Computed values

formula  symmetry  case  method  result
CaN₆  Fddd, No. 70  V_N center, 16g site at fractional coordinates 0.12, 0.12, 0.5, in equilibrium with the competing phases the host would decompose into  r²SCAN with HSE06 band edges  formation energy at the VBM for charge state +1 -2.86 eV; formation energy at the VBM for charge state 0 0.63 eV; formation energy at the VBM for charge state -1 5.14 eV
Al₂GeO₅(110)  Cmcm, No. 63  terminated by 2 O over O, from the bulk band edges  HSE06  conduction band minimum below the vacuum level 2.3 eV